Simulation summary

formula; space group; method; result
IrNi3Y4; Pmm2, orthorhombic; r²SCAN; "permittivity at 633 nm (ε1) -4.3; permittivity at 633 nm (ε2) 23"
C15H13BrCl2N2O3; P-1, triclinic; r²SCAN+rVV10 shifted to the HSE06 gap; "refractive index at 589 nm (at 30° from a) 1.56; refractive index at 589 nm (at 32° from c) 1.97; refractive index at 589 nm (nearly perpendicular to the ac plane) 2.03"
Co2BiCsCl8; R-3, rhombohedral; HSE06; "calculated least direct gap 4.11 eV; calculated band gap with spin-orbit coupling 3.50 eV"
La6P2Se3S; C2/m, monoclinic; r²SCAN+rVV10; "mean Bader basin volume (La) 22.9 Å³; mean Bader basin volume (P) 31.7 Å³; mean Bader basin volume (Se) 33.3 Å³; mean Bader basin volume (S) 29.0 Å³"
TaSr2N3; C2/c, monoclinic; r²SCAN; "mean Bader charge (Sr) 1.50 e; mean Bader charge (Ta) 2.31 e; mean Bader charge (N) -1.77 e"
BaMg2Ag4Al; R-3m; r²SCAN; calculated band gap 0.00 eV
In4IBrCl2; P2/m, monoclinic; r²SCAN+rVV10; "electron density of states mass 0.23 m_e; effective density of conduction states at 300 K 2.8e+18 per cm³; distance to the next conduction band 0.24 eV; hole mass 0.32 m_e; hole density of states mass 0.34 m_e; effective density of valence states at 300 K 5e+18 per cm³"
Sr4NiRuO8; Cmmm; r²SCAN+U; "log moment slope with log volume 0.41; hydrostatic bulk modulus 127 GPa"
KSrCO3F; P-6m2, hexagonal; r²SCAN; "shear modulus 23.8 GPa; Young's modulus 61.7 GPa; Poisson ratio 0.29; density 3.04 g/cm³; hydrostatic bulk modulus 49.9 GPa; universal anisotropy index 0.77"
Bi3In4Mg; P-1, triclinic; r²SCAN+rVV10; calculated band gap with spin-orbit coupling 0.00 eV
Ni3CoSc2; R-3m, rhombohedral; r²SCAN; mean spins with what they induce (Co) 1.26 μB
ordered SrI0.5Br1.5; R-3m, rhombohedral; r²SCAN+rVV10; distance to the next valence band 0.19 eV